* Zr4BS3 (space group Cmmm): r2SCAN meta-GGA PDOS(E$_{F}$) of zirconium 4d orbitals per eV per atom of Zr 0.68, PDOS(E$_{F}$) of boron 2p orbitals per eV per atom of B 0.038, PDOS(E$_{F}$) of sulfur 3p orbitals per eV per atom of S 0.053